formula  symmetry  case  theory  remark  result
Hf3TaSe8  P2/m  2D form, 1 layer  r2SCAN+D3(BJ)  -  ⟨dNN⟩ 2.635 Å; geometric thickness (center to center of the outermost atoms) 3.173 Å; lattice parameter a 3.683 Å; b 12.79 Å
4H-tin(IV) sulfide  P6_3mc  Sn-site Mo, 1 in 8  rVV10  doubtful: the moment doesn't fit the electron count, so bands are partly filled on this k-mesh  total magnetic moment per cell 0.624 Bohr magnetons; largest local magnetic moment (spin contribution) 0.330 Bohr magnetons
Sc3AlO6  C2/m  Sc-site Zr (5-fold site), 1 in 12  HSE06  -  computed largest Eg near the Fermi energy 3.670 eV; computed gap between the highest occupied and lowest unoccupied levels 1.421 eV; total magnetic moment per cell 1 Bohr magnetons; largest local magnetic moment (spin contribution) 0.372 Bohr magnetons
Hf3TiS8  R-3m  2D form, 2 layers  LDA  -  CBM depth below vacuum 5.80 eV
MnRh2S4  I41/amd  Pd substituting for Rh, 1 in 8  HSE06  -  computed largest Eg near the Fermi energy 0.726 eV; computed gap between the highest occupied and lowest unoccupied levels 0.000 eV
1T-PtS2  P-3m1  Hf substituting for Pt, 1 in 9  r2SCAN+rVV10  -  ΔE_sub -3.37 eV
PdZn5  Cmmm  -  N12  -  average DOS within approximately ±0.2 eV of the Fermi level 0.244 states/eV per atom
zinc metasilicate  Pnma  -  MACE-MPA-0 (machine-learned potential)  -  G_Hill 127.8 GPa; Young's modulus (Voigt–Reuss–Hill average) 324.3 GPa; maximum zone-centre phonon frequency ω_max of the modelled cell 802.7 cm^-1; ν_VRH 0.268; longitudinal sound speed in the polycrystalline material 8.597 km s⁻¹; aggregate shear-wave velocity VS 4.837 km s⁻¹